the metathesis reaction IrF6 + In(CH3)3 → Ir(CH3)F5 + In(CH3)2F in the gas phase was studied in ωB97X-D3(BJ), where its new Ir–C bond length in the first product equals 2.06 angstrom, its Mayer bond order of the new Ir-C bond in the first product equals 0.98, its Hirshfeld partial charge on the Ir atom of the first product equals 0.80 e, its r(In–F) for the bond formed in the second product equals 1.98 angstrom, its Mayer bond order of the new In-F bond in the second product equals 0.78 and its Hirshfeld charge on In in the second product equals 0.68 e.

the product complex of the gas-phase ligand exchange Ir(EtCp)(CO)2 + Al(CH3)3 → Ir(CH3)(CO)2 + Al(EtCp)(CH3)2 (singlet state) was studied in ωB97X-D3(BJ), where its interatomic distance R(Ir-C) for the bond cleaved during the reaction equals 2.23 angstrom, its Mayer bond index of the Ir-C bond that the reaction cleaves equals 0.63, its interatomic distance R(Al-C) for the bond cleaved during the reaction equals 3.25 angstrom, its Mayer bond index of the Al-C bond that the reaction cleaves equals 0.06, its r(Ir–C) for the bond made in the reaction equals 2.11 angstrom and its iridium-carbon bond order from Mayer analysis for the bond that the reaction forms equals 0.88.